Calculated properties

GGA-PBEsol run on MnCo3Al2 [P-3m1], -1.5% uniaxial strain along [0001] finished: cell parameter a = 3.993 Å, lattice parameter c = 9.624 Å, calculated density = 7.142 g cm⁻³, average nearest-neighbor distance = 2.396 Å, shortest bond length from Co to its first coordination sphere = 2.382 Å, distance from Co to its farthest first-shell neighbor = 2.447 Å
PET-OMat-S (machine-learned potential) run on intermetallic Mo2IrPt5 [Amm2, No. 38], (001) biaxial strain, ε = -2% finished: E_strain = 17.71 meV per atom, average in-plane normal stress (+ tensile, − compressive) = -9.405 GPa
r²SCAN run on intermetallic BaIn [P-1, No. 2] finished: calculated band gap Eg = 0.00 eV
SevenNet-l3i5 (machine-learned potential) run on La4InSbSe2 [P2/m, No. 10] finished: average volume per atom = 32.0 Å³/atom